Simulation summary

LiRhS2 (P-3m1), (10-10) surface, 9.3 Å film by GGA-PBEsol → electron work function 5.3 eV
Hf3Ti3GeSi2 (P31m), Zr substituting for Hf, 1 in 9 by optB88-vdW → D(E) averaged from about 0.4 eV below to about 0.4 eV above E$_{F}$ 0.729 states/eV per atom
RuCo$_{2}$Ga$_{4}$ (I4/mmm, tetragonal) by PBEsol+DMFT → largest long-lived d-shell local moment in the paramagnetic state 0.211 μB, largest unscreened (instantaneous) d-shell local moment 1.416 μB, quasiparticle mass enhancement factor m*/m$_{b}$ 1.435
In$_{3}$Se$_{4}$ (R$\bar{3}$m, rhombohedral), $\mathrm{S_{Se}}$ (3-fold site), on 1 of 16 sublattice sites by r²SCAN+D3(BJ) → substitution energy E$_{sub}$ -0.2 eV
LiMgWPd$_{9}$ (I4/mmm, tetragonal) by MACE-MPA-0 (machine-learned potential) → E$_{form}$ -0.3 eV atom⁻¹
delafossite YCuO$_{2}$ (R$\bar{3}$m, rhombohedral), $\mathrm{Pb_{Y}}$, on 1 of 7 sublattice sites by SCAN → calculated largest energy gap near the Fermi level 2.873 eV, calculated energy gap between occupied and unoccupied states 0.146 eV; vs lab value: undoped YCuO2 (phase not stated): optical gap = 3.5 eV
Ag$_{8}$Sb(110) surface (I4/mmm, tetragonal), 12.3 Å thick film by optPBE-vdW (remark: doubtful: it includes the strain energy of another functional's geometry) → surface energy per unit area 1.1 J/m²
Pb3SeTe2 (Pmmn), (010) surface, 12.7 Å film by HSE → CBM depth below vacuum 3.3 eV
HfZrO (Cmmm, orthorhombic) by MS-B86bl → volume 16 A^3/atom
MgScS$_{2}$ (R$\bar{3}$m, rhombohedral) by r²SCAN+rVV10 → D(E) averaged from about 0.2 eV below to about 0.2 eV above E$_{F}$ 0.416 states/eV per atom, ⟨v$_{F}$⟩ 4.700 10⁵ m/s
Mg$_{9}$In$_{2}$Al (P4/mmm, tetragonal), neutral $\mathrm{Mg_{In}}$, simulation box of 48 atoms by GGA-PBEsol → D(E) averaged from about 0.4 eV below to about 0.4 eV above E$_{F}$ 0.404 states/eV per atom
TiMoS$_{2}$Se$_{2}$ (P3m1, trigonal), $\mathrm{Cl_{S}}$ (next to 3 Ti), on 1 of 8 sublattice sites by GFN1-xTB (tight binding) (remark: doubtful: it relaxed to a cell whose proportions differ from the given one's by over 8%) → D(E) averaged from about 0.4 eV below to about 0.4 eV above E$_{F}$ 0.602 states/eV per atom
Y$_{2}$RuNi$_{3}$P$_{4}$ (P$\bar{4}$m2, tetragonal), neutral $\mathrm{P_{i}}$, 30-atom cell, μ$_{i}$ = μ$_{i}$(pure element) by SOGGA11 (remark: doubtful: it includes the strain energy of another functional's geometry) → E$_{form}$ 3.7 eV
Fe$_{2}$PtNi(100) surface (I$\bar{4}$m2, tetragonal), 7.3 Å thick film by vdW-DF2 (remark: doubtful: it includes the strain energy of another functional's geometry) → surface energy per unit area 1.8 J/m²
Ir$_{2}$Pt(001) surface (Cmcm, orthorhombic), 9.6 Å thick film by HSE12s → electron work function 5.8 eV
Hf2Ti2Se5Te3 (Pm), sheet, 2 layers by optPBE-vdW → D(E) averaged from about 0.2 eV below to about 0.2 eV above E$_{F}$ 0.315 states/eV per atom